Q: What does r²SCAN give for tetragonal Ti2FeNi9 [P4/mmm]?
A: The density of states within about 0.4 eV of the Fermi level is 0.419 states/eV per atom, the spin polarisation near the Fermi level is -42.91 %, the shear modulus (Hill average) is 109.0 GPa, the Young's modulus (Hill average) is 279.3 GPa, the elastic constant C11 is 310.2 GPa and the elastic constant C12 is 164.0 GPa.

Q: What does PBEsol give for rhombohedral Ba3Y4O9 [R3] (+2.4% biaxial strain in the (0001) plane, other dimensions held)?
A: The energy relative to the unstrained cell is 14.94 meV/atom and the mean in-plane stress, positive in tension is 5.954 GPa.

Task: estimate the PBEsol result for TaAgCu [P4/nmm] (-1.5% uniaxial strain along [100]).
Answer: density of states within about 0.2 eV of the Fermi level 0.402 states/eV per atom, energy relative to the unstrained cell 2.157 meV/atom and uniaxial stress, positive in tension -3.152 GPa

Task: estimate the PET-OMAD-S (machine-learned potential) result for triclinic Sc2InGa2N5 [P-1] (P-1 order with 56% unlike pairs).
Answer: bulk modulus 195 GPa